First-principles data

DFT-r2SCAN run on N at the Σ9 (221)[1-10] symmetric tilt grain boundary in fcc Cu, interstitial, 5.21 solute atoms per nm² finished: smallest distance between an nitrogen atom and any copper atom = 2.01 Å, minimum N–N separation = 2.53 Å, N solute Bader net charge = -1.08 e, segregation-induced normal expansion of the grain boundary, relative to the undecorated boundary = 0.14 Å